* baddeleyite-type hafnia, Ba_Hf–F_i complex: PBE0 (remark: Ba_Hf–F_i can rearrange into a lower defect; the host may rearrange around Ba_Hf(0); the host may rearrange around F_i(0); F_i can rearrange into a lower defect) pairing energy for Ba_Hf^× + F_i^× → (Ba_Hf–F_i)^× (isolated defects minus complex) 1.50 eV